CsCl-type CaHg (Pm-3m)
functional: rSCAN
mean atomic volume: 27 Å³ per atom

lead cadmium tin selenide (Pb2Cd3SnSe6) (P3m1)
functional: DFT (PBEsol)
Hill-averaged shear modulus G_H: 28.19 GPa
VRH Young's modulus: 73.51 GPa
elastic constant C11: 97.26 GPa
elastic constant C12: 42.09 GPa
elastic constant C13: 48.22 GPa
elastic constant C33: 90.50 GPa